DFT results

[DFT-PBEsol] sigma-5 (310)[001] symmetric tilt grain boundary in fcc Rh with In impurity, 0.91 nm² per solute atom (remark: the same calculation in r2SCAN missed its lab check): segregation energy from a substitutional site in bulk Rh (negative if bound) (most stable site) = -0.77 eV